formula, symmetry, theory, ε′(633 nm), Im(ε) at 633 nm
WV4, "R-3m, rhombohedral", r2SCAN meta-GGA, 1.6, 24
Pt6La2Ge, "C2/m, monoclinic", r2SCAN meta-GGA, -1.6, 24
ZnAg3, "C2/m, monoclinic", r2SCAN meta-GGA, -19, 3.6
Al2GaTi, "I4/mmm, tetragonal", r2SCAN meta-GGA, 16, 21
YNiSn, Pnma, r2SCAN meta-GGA, 1.6, 15
Sc3GeC, "Pm-3m, cubic", r2SCAN meta-GGA, 7.6, 15
Pd12MgY3, "P4/mmm, tetragonal", r2SCAN meta-GGA, 11, 15
In2NiSc6, "P-62m, hexagonal", r2SCAN meta-GGA, -0.68, 14
BiAuAs2, "C2/m, monoclinic", r2SCAN meta-GGA, -4.7, 19
Ca2InBi6, C2/m, r2SCAN+rVV10, -12, 25
Ga3Mg5, "Fmmm, orthorhombic", r2SCAN meta-GGA, -26, 27
Sn4PdAs2, "C2/m, monoclinic", r2SCAN+rVV10, 5.6, 24
Ga4Zn3Mg4, "P2/m, monoclinic", r2SCAN meta-GGA, -12, 29
Sn3Sc2, "Fdd2, orthorhombic", r2SCAN meta-GGA, -2.8, 26
NiW3P4, "Pm, monoclinic", r2SCAN meta-GGA, 8.9, 21
PdSrAsO6, "P312, trigonal", r2SCAN meta-GGA, 4.5, 0.56